Simulation summary

Q: What does r2SCAN give for Ti2InN MAX phase (face: (0 0 1), rich: In)?
A: The minimum surface energy among (001) terminations at the In-rich end of the chemical potential range is 0.94 J/m2 and the work function of the energetically preferred (001) termination in the indium-rich limit is 3.90 eV.